Compound & System & Theory & Remark & Spin-up minus spin-down s-electron count in the atomic PAW sphere [electrons] \\
\hline
InGaZnO₄ (amorphous, low density, 5.24 g/cm³) & H atom (neighbours Zn at 1.64 Å (which has 3 O); nearest O at 2.53 and 2.71 Å) with the most spin in its sphere at an O vacancy holding two H (charge +1; as two H on metals; the missing O was bonded to 2 Ga and 2 Zn; nearest metals Ga at 1.8 Å, Zn at 2.1 Å, Ga at 2.7 Å, Zn at 3.0 Å and Zn at 3.6 Å) & LAK on r2SCAN geometries & a learned potential made the glass; the structure isn't a minimum in HSE06; this form is never the stable one in HSE06 & 0.207 \\